| crystal | system | method | result |
|---|---|---|---|
| silicon | substitutional gallium neighboring interstitial carbon (Ga_Si–C_i), C2v-symmetric defect, net charge 0 | HSE06 at r2SCAN's lattice | average C–Si bond length (2 bonds of the defect C, 64-site supercell, single k-point) 1.815 Å |
| low quartz (silica) | carbon atom occupying an oxygen lattice site (C_O), q = 0, point group C1 | DFT-r2SCAN | interatomic distance d_C–Si from the defect C, averaged over 2 adjacent Si atoms 1.794 Å; net spin magnetic moment 2 μB |
| zinc-blende Si0.5Ge0.5 | interstitial carbon (C_i), an ordered alloy, charge +1, C2v symmetry | HSE06 at r2SCAN's lattice | average C–Si bond length (2 bonds of the defect C, 64-site supercell, single k-point) 1.840 Å |